Simulation summary

Formula  Space group  Case  Method  Surface energy [J m-2]
V6NiGa  Pm-3, No. 200  (110) facet  DFT-r2SCAN  2.65